DFT results

DFT-r2SCAN gives the barium magnesium lanthanum oxide BaMgLa₂O₅ (Immm, no. 71) a lattice constant a of 3.889 Å, a cell parameter along the b axis of 6.054 Å and a c of 11.90 Å.

MS-PBEl predicts that the Au_B defect in Mg₃BN₃ (P6₃/mmc, no. 194) (1 in 6) has a net magnetic moment of the simulation cell (spin only) of 2.001 μB and a maximum site-projected spin moment of 0.397 μB.

TM gives the V_Se× defect in HgCd₂SeTe₂ (C2, no. 5) (24-atom cell, from the pure elements) (remark: doubtful: it includes the strain energy of another functional's geometry) a formation energy E_f of 2.26 eV.

PBEsol+D3(BJ) gives a (010) film of K2NaGaAs2 (about 7 Å thick, with Cs for the outermost K) a theoretical band gap of 0.61 eV.

DFT-r2SCAN predicts that CuZr₄C₂N (R3̄m, no. 166) has a DOS within ~0.4 eV of EF of 0.462 states/eV per atom.

DFT-r2SCAN gives the Nb_Ti defect in ε-Ti₂N (P4₂/mnm, no. 136) (1 in 16) a substitutional energy of 0.69 eV.

DFT-r2SCAN gives the Al_Ni defect in nickel carbide Ni₃C (R3̄c, no. 167) (16.7% Al) a lattice constant a of 4.623 Å, a c of 12.96 Å, an average distance from the dopant site to its 2 nearest neighbors of 2.074 Å and a lattice volume change on a per-atom basis of 4.535 %.

MEAM (force field) predicts that the (100) surface of Mn2Fe3Ni2 (C2/m) (4.9 Å film) (remark: not the ground state) has an E_surf of 1.95 J/m².

DFT-HSE06 gives the V_Mn× defect in radium manganese oxide RaMn₂O₃ (C2/m, no. 12) (36-atom cell) a theoretical width of the largest electronic gap close to EF of 2.513 eV, a theoretical energy separation between the highest filled and lowest empty states of 2.513 eV, a net magnetic moment of the simulation cell (spin only) of 3 μB and a maximum site-projected spin moment of 4.264 μB.

DFT-r2SCAN gives Sb substituting for Se in Pb8SSe3Te4 (R-3m) (1 in 6) (remark: doubtful) a substitutional energy of 1.89 eV.

PBE0 gives ordered In₀.₆₂₅Ga₀.₃₇₅Se₀.₅S₀.₅ (P1, no. 1) a theoretical width of the largest electronic gap close to EF of 1.891 eV and a theoretical energy separation between the highest filled and lowest empty states of 1.891 eV.

DFT-r2SCAN gives the Ni_Zr defect in ZrSiO₄ (I4₁/amd, no. 141) (1 in 6) a substitutional energy of 12.98 eV.